DFT results

polar orthorhombic HfO2 (Pca2₁) with N on 3.12% of anion sites, charge-compensated by vacancies on 1.56% of O sites, (111) film at 0% biaxial strain, Hf32O61N2 cell, uniform polarization reversal with the polar and spacer layers swapping roles | DFT-r2SCAN (remark: the same calculation in r2SCAN+rVV10 missed its lab check; another path to the same state is lower; real films switch at far lower fields) | intrinsic coercive field from the path's steepest slope (forward) 14.9 MV/cm | intrinsic coercive field from the path's steepest slope (backward) 13.4 MV/cm
TaC (space group Fm-3m), free-standing 0.45 nm thick (100) film, 2 atomic layers, 300 K, current along [011] | DFT-r2SCAN (remark: not checked against measurements) | ballistic conductance per width 6.15 G₀/nm | ballistic conductance per cross-sectional area 1.07 ×10¹⁵ S/m² | ratio to the bulk's ballistic conductance per area 0.994 | ratio to the bulk's conductivity (at the same constant relaxation time) 0.811
β-phase Si3N4 (0001) surface with areal densities of 6.0 NH2/nm² and 6.0 NH/nm², band of the symmetric N-H stretch of NH2 bonded to Si (one mode per cell) at the reacting site after the step N-H* + HfBr4 → N-HfBr3* + HBr, 1.5 nm² cell | DFT-PBEsol (remark: such values missed their lab check in r2SCAN+rVV10; the product may have lower forms) | harmonic wavenumber 3410 cm-1
wurtzite-type AlN with gallium substituted on 8.33% and yttrium on 8.33% of the cation sites, stress-free, one quasi-random Al40Ga4Y4N48 cell, uniform polarization reversal through the layered hexagonal structure | DFT (LDA) (remark: the same calculation in r2SCAN+rVV10 missed its lab check; real films switch at far lower fields) | intrinsic coercive field from the path's steepest slope (forward) 27.5 MV/cm | intrinsic coercive field from the path's steepest slope (backward) 27.5 MV/cm
bare Ir(111) surface, ordered monolayer of the amine C6H7N (R-NH2 → RNH2*, R = phenyl) | BEEF-vdW on rev-vdW-DF2 geometries (remark: this kind of calculation missed its lab check; at one density or more, not every molecule is bonded to the surface) | packing density with the lowest energy per molecule (out of 3.93, 4.49 and 5.24) 4.49 molecules/nm²
gas-phase ligand exchange Ti(N(CH3)2)3Cp + Al(CH3)3 → Ti(N(CH3)2)2(CH3)Cp + Al(N(CH3)2)(CH3)2 | PW6B95-D3(BJ)//ωB97X-D3(BJ) (remark: not checked against measurements) | reaction enthalpy at 298 K -4.9 kJ/mol
diamond-cubic germanium (space group Fd-3m), interstitial vanadium, in its lowest form at each charge | DFT-HSE06 | isotropic principal value of the elastic dipole (positive if it expands the crystal) (charge +2, Fermi level at the valence band top) 6.4 eV
single hydrogen atom substituted into the rhodium lattice 5.2 Å beneath the (110) face, H sits at the side of the vacancy, whose formation is included | r2SCAN+rVV10 on rescaled rev-vdW-DF2 geometries (remark: the same calculation in rev-vdW-DF2 missed its lab check on pure metals) | substitution energy (H taken from gaseous ½ H2, Rh returned to solid Rh) 1.55 eV
bare Cu(111) surface, ordered monolayer of the phosphonic acid C4H11O3P (R-PO(OH)2 → RPO3* + H2, R = butyl) | optB88-vdW on rev-vdW-DF2 geometries (remark: not checked against measurements; a small difference, which magnifies errors; at one density or more, the molecules pull a cation off the surface, and may etch it) | reaction energy per added molecule (on going from 4.55 to 5.21 per nm², negative if favourable) 0.1 eV
amorphous Ga-Zn oxide (Ga:Zn = 1:5), Zn atom (bonded to 5 O; to 4 O without the defect; 2.80 Å from the defect) at interstitial H (charge -1; as a hydroxyl; nearest metals Zn at 2.4 Å, Zn at 2.5 Å, Zn at 2.5 Å, Zn at 2.8 Å and Zn at 3.1 Å) | LAK on r2SCAN geometries (remark: such values missed their lab check; a learned potential made the glass; it may ionize in a larger cell; metals trap two of the electrons, and in HSE06 such forms are almost never as stable as charge +1) | quadrupole coupling C_Q of ⁶⁷Zn -15.5 MHz
In-Ga-Zn oxide (amorphous, 2:1:2 metal atomic ratio), In atom (bonded to 6 O; 3.46 Å from the defect) at interstitial H (charge -1; as H on metal; nearest metals Ga at 1.6 Å, Ga at 1.9 Å, Zn at 3.1 Å, In at 3.1 Å and Ga at 3.4 Å) | HSE06 on r2SCAN geometries (remark: such values missed their lab check, which had only other elements; a learned potential made the glass; usually not the lowest form at this charge; includes a lasting rearrangement of the glass) | quadrupole coupling C_Q of ¹¹⁵In 86 MHz
a 6-atom Mn cluster on bare RuAl(110), lowest form found, unreacted with the surface | DFT-PBEsol (remark: the same calculation in r2SCAN+rVV10 missed its lab check; a larger cell may hold a lower, longer shape) | energy to split into adsorbed clusters of 4 and 2 atoms 0.61 eV
chlorine-covered α-cristobalite SiO2(101) at 4.9 Cl atoms/nm², etch step (*O)3SiCl + HF(g) + NH3(g) → (*O)2SiClF + *OH + NH3(g) (HF breaking the Si-O back bond, with NH3 as the proton's relay), 1.63 nm² cell | rev-vdW-DF2//r2SCAN+rVV10 (remark: r2SCAN+rVV10 missed its lab check on barriers; a better way to the gas may need less) | overall barrier (largest rise from any state to a later one, desorption included) 1.14 eV
orthorhombic nickel monosilicide (NiSi) (space group Pnma), Al–C complex, with Al substituting for Si and C sitting off-center in the Ni vacancy,, MnP type structure, 96-site supercell, 2.17 Å apart, on lattice sites 2.36 Å apart, sharing 2 host neighbours, C beside 3 Si and 1 Ni | DFT-r2SCAN | shortest C-Si distance 1.88 Å | displacement of C off the lattice site 0.94 Å
AlN:Ga,Y (12.5 and 12.5 cat%, respectively), layered hexagonal structure with the layers fixed flat, stress-free, one quasi-random Al36Ga6Y6N48 cell | r2SCAN+rVV10 (remark: not checked against measurements) | lattice constant a 3.386 Å | lattice constant c 4.333 Å
α-Ga2O3 (space group R-3c), C on O's site, charge -1, 1 unpaired electron, no free-carrier scattering, 1e20 defects/cm³ | HSE06 (partly with r2SCAN force constants) + T-matrix and Boltzmann transport (remark: the same calculation in r2SCAN missed its lab check on dopants that give free carriers; the defect's scattering is probably a little low; leaves out scattering by the defect's spin or reorientation; the change in the bonds probably reaches beyond the atoms calculated) | mean phonon-defect scattering rate (1.5 THz) 0.56 ns⁻¹ | mean phonon-defect scattering rate (2 THz) 2.1 ns⁻¹ | mean phonon-defect scattering rate (3 THz) 43 ns⁻¹ | mean phonon-defect scattering rate (4 THz) 59 ns⁻¹ | mean phonon-defect scattering rate (6 THz) 33 ns⁻¹ | mean phonon-defect scattering rate (8 THz) 80 ns⁻¹
tetragonal niobium monophosphide (NbP) (space group I4_1md), unsupported (112) film with a thickness of 1.09 nm, made, 10 atomic layers, unlike faces with the top one Nb-terminated, with 3.4 F atoms/nm² adsorbed in an ordered layer on the top face | DFT-r2SCAN (remark: magnetic here, unlike the bulk, perhaps spuriously) | relaxed interlayer spacing (layers 1 and 2 from the top) 0.181 Å | relaxed interlayer spacing (layers 2 and 3 from the top) 1.889 Å | relaxed interlayer spacing (layers 3 and 4 from the top) 0.387 Å
aqueous oxidation of the Si-H bond of Si(OSiH3)2(SiH3)-H (a cluster model of silicon's native oxide) by H2O2 with NH3, 3 further explicit waters, etchant at 1 mol/L, its parts already together, multistep oxidation | LC-ωPBE-D3(BJ)/SMD//B3LYP-D4 (remark: this method missed its lab check) | Gibbs energy barrier at 25 °C (largest rise from the reactants or any minimum reached first) 102.0 kJ/mol | log10 of the Eyring rate per bond in s⁻¹ (25 °C, 1 mol/L of preassociated etchant) -5.1
ferroelectric orthorhombic hafnium dioxide, complex formed by interstitial H and Sc at the Hf position, charge -1, spin 1/2, about C1 symmetry, nucleus: Sc with 7 O at 2.11 to 2.31 Å and 1 H at 2.39 Å, part of the defect, 2.39 Å from the atom with the most spin | DFT-HSE06 (remark: transition-metal guests' couplings missed their lab check; this charge is never the stable one; the electron may be partly the host's own) | isotropic ⁴⁵Sc hyperfine coupling a -3.76 MHz | axial ⁴⁵Sc hyperfine coupling b (A∥ = a + 2b) -0.49 MHz
rhombohedral lanthanum aluminum oxide (space group R-3c), complex formed by interstitial H and interstitial H, charge 0, atom: O with 2 Al at 1.91 Å and 4 La at 2.45 to 3.10 Å, 2.1 Å from the defect | DFT-r2SCAN | Bader charge of O (ground state) -1.54 e | change in the Bader charge of O (from the perfect crystal) 0.01 e
aqueous cleavage of the Ge-O bond of GeH2(GeH3)-OH (a cluster model of germanium) by F⁻, 3 further explicit waters, etchant at 1 mol/L, associative path | LC-ωPBE-D3(BJ)/SMD//B3LYP-D4 (remark: this method missed its lab check; rough, as its top isn't a saddle) | log10 of the Eyring rate per bond in s⁻¹ (25 °C, 1 mol/L of etchant) -2.9
wurtzite GaN (space group P63mc), Al on Ga's site next to Mn on Ga's site, charge 0, spin 2, about Cs symmetry, nucleus: Ga with 4 N at 1.94 to 1.95 Å, 3.2 Å from the atom with the most spin, mean of 2 alike | DFT-HSE06 (remark: the isotropic part lacks core polarization) | principal ⁶⁹Ga hyperfine value (smallest in size) 14.9 MHz | principal ⁶⁹Ga hyperfine value (middle in size) 15.4 MHz | principal ⁶⁹Ga hyperfine value (largest in size) 18.8 MHz
germanium (space group Fd-3m) substitutionally doped with magnesium to 3.4×10²⁰ atoms/cm³ (0.781 atomic percent), periodic array of neutral dopants, at the undoped r2SCAN lattice, no spin-orbit coupling, conduction band edge taken at L | DFT-r2SCAN (remark: not checked against measurements; the band is ill-defined at some k-points) | spectral weight kept by the unfolded band (at the Fermi surface) 53 % | share of the band on Mg (at the Fermi surface) 2.1 % | share of the band on the replaced atom before doping (at the Fermi surface) 0.8 %
initially bare InP(110), after adsorbing 5.4 Br per nm², removal of one surface atom as InBr3(g), 1.47 nm² cell | rev-vdW-DF2//r2SCAN+rVV10 (remark: not checked against measurements; a rebuilt layer, which a real surface needn't reach; an upper bound) | removal energy (at the easiest site found, with any ligands taken from the surface) 2.75 eV